ordered Ga<sub>0.75</sub>Al<sub>1.25</sub>O<sub>3</sub> (010) (Cm, #8) | r2SCAN | surface energy 2.08 J/m2
Y<sub>12</sub>AgNb<sub>3</sub>O<sub>28</sub> (100) (P2, #3) | r2SCAN | surface energy 1.11 J/m2
SrCoGe<sub>2</sub> (110) (Cmcm, #63) | r2SCAN | surface energy 0.88 J/m2
SrNdAlGeO6 (P4/n), (111) surface | r2SCAN | surface energy 1.38 J/m2
SiSbH (0001) (P-3m1, #164) | r2SCAN+D4 | surface energy 0.10 J/m2
TbVSi (P4/nmm), (001) surface | r2SCAN | surface energy 0.80 J/m2
Be<sub>8</sub>PbGe<sub>7</sub>P<sub>16</sub> (103) (P-4, #81) | r2SCAN (remark: may be polar) | surface energy 1.13 J/m2
Ti<sub>4</sub>TaN<sub>5</sub> (310) (I4/m, #87) | r2SCAN | surface energy 1.47 J/m2
Ba<sub>2</sub>Pt<sub>3</sub>Ge<sub>3</sub> (20-21) (P6<sub>3</sub>/mcm, #193) | r2SCAN+rVV10 (remark: perhaps lowered by a distortion) | surface energy 0.70 J/m2
Zr<sub>6</sub>AgAu<sub>2</sub> (011) (Fmmm, #69) | r2SCAN | surface energy 1.78 J/m2
Os2GaAl3 (C2), (001) surface | r2SCAN+rVV10 (remark: may be polar) | surface energy 2.39 J/m2
MgZr<sub>2</sub>Cu<sub>2</sub> (310) (P4/mbm, #127) | r2SCAN | surface energy 1.67 J/m2
CaPd<sub>9</sub>Hg<sub>2</sub> (001) (I4/mmm, #139) | r2SCAN | surface energy 1.38 J/m2
La<sub>3</sub>Ru (010) (Pnma, #62) | r2SCAN | surface energy 0.69 J/m2
KAu4In6 (P-6m2), (10-10) surface | r2SCAN | surface energy 0.54 J/m2
Al2Se3 (Cc), (110) surface | r2SCAN (remark: may be polar) | surface energy 0.44 J/m2
ferroelectric LiNbO<sub>3</sub> (11-23) | r2SCAN | surface energy 1.18 J/m2
BiSn5Se6 (P21/m), (100) surface | optB86b-vdW | surface energy 0.32 J/m2
RaAcS2 (R-3m), (0001) surface | PBEsol | surface energy 0.76 J/m2
Mg<sub>4</sub>Zn<sub>7</sub>O<sub>11</sub> (201) (Cc, #9) | r2SCAN (remark: may be polar) | surface energy 1.49 J/m2
Sc<sub>15</sub>VRu<sub>8</sub>OsPt<sub>7</sub> (10-11) (R3m, #160) | r2SCAN | surface energy 2.06 J/m2
W<sub>3</sub>Ir<sub>2</sub>ZnC (110) (Fd-3m, #227) | PBEsol | surface energy 2.66 J/m2
Cr<sub>3</sub>Ta<sub>9</sub>S<sub>16</sub> (0001) (P-3m1, #164) | r2SCAN | surface energy 0.91 J/m2
NiIr<sub>3</sub>Pt<sub>3</sub>Ag<sub>3</sub> (0001) (R-3m, #166) | r2SCAN | surface energy 1.17 J/m2
Sr<sub>26</sub>Zn<sub>12</sub>HfO<sub>40</sub> (001) (Cm, #8) | r2SCAN (remark: may be polar) | surface energy 0.93 J/m2
K2C2O4 (Pbam), (011) surface | r2SCAN+rVV10 | surface energy 0.37 J/m2
wurtzite InAs (10-10) | r2SCAN+rVV10 | surface energy 0.61 J/m2; vs lab value: InAs (F-43m): surface energy 0.43 J/m² (single crystal, (110) face, indentation)
Fe<sub>7</sub>Ga<sub>3</sub> (20-1) (C2/m, #12) | r2SCAN | surface energy 1.87 J/m2
TiTaAl<sub>2</sub> (100) (P4/mmm, #123) | r2SCAN | surface energy 1.97 J/m2
GaAlSe<sub>3</sub> (10-1) (Cc, #9) | r2SCAN+rVV10 | surface energy 0.59 J/m2
Ga<sub>4</sub>GeAs<sub>3</sub> (211) (P-43m, #215) | r2SCAN | surface energy 0.77 J/m2
anatase-type ZrO<sub>2</sub> (102) (I4<sub>1</sub>/amd, #141) | r2SCAN | surface energy 1.22 J/m2; vs lab value: ZrO2 (monoclinic, P21/c): mean surface energy 1.9 J/m² (surface enthalpy, derived from experimental data)